First-principles data

Task: estimate the RPBE result for ScAlO₃ in R3c, rhombohedral (remark: without LO-TO splitting).
Answer: highest phonon wavenumber at q = 0 (without LO–TO splitting) 673 cm-1